## Ag8Rh(100) slab [I4/mmm], 8.5 Å slab
HSE12s results
remark: doubtful
N(E) within ~0.2 eV of E_F: 0.236 states/eV per atom

## MnMg2Se3(100) slab [Imm2], 8.4 Å slab
PBEsol results
remark: not the ground state
CBM depth below vacuum: 4.2 eV

## Sn2Ni3Cu3 [Pm]
MACE-MPA-0 (machine-learned potential) results
incompressibility: 136 GPa

## Ga3InP2As2 [P-4m2], neutral H interstitial (H_i), simulation box of 32 atoms
r²SCAN results
largest displacement magnitude among host-lattice atoms: 0.452 Å

## PdTi3 [Pm-3n], Ta substitutional on Ti (Ta_Ti), 1-in-24 replacement
r²SCAN results
N(E) within ~0.4 eV of E_F: 1.194 states/eV per atom

## Ga2La5(110) slab [Ibam], 14.0 Å slab
HSE06 results
N(E) within ~0.2 eV of E_F: 0.871 states/eV per atom

## NiSeS [R-3m]
HSE06+D3(BJ) results
N(E) within ~0.2 eV of E_F: 0.364 states/eV per atom

## Li3ClI2 [Imm2], (100) surface, 8.6 Å film
HSE06 results
CBM depth below vacuum: 1.7 eV

## Zr3S5Te [P31m]
HSE06+D3 results
volume per atom: 25 Å3/atom

## rhombohedral As2Te3, Na substitutional on As (Na_As), 1-in-14 replacement
HISS results
theoretical widest band gap in the vicinity of the Fermi level: 0.971 eV
theoretical HOMO-LUMO energy gap ΔE_HL: 0.037 eV
measured: undoped As2Te3 (amorphous): optical gap 0.87 eV

## Sr4Au3Bi [I4/mmm], neutral Bi-on-Sr antisite, 32-atom cell
r²SCAN results
largest displacement magnitude among host-lattice atoms: 0.430 Å

## ZnRhSr(100) slab [P4/nmm], 6.7 Å slab
r²SCAN results
theoretical E_g: 0.0 eV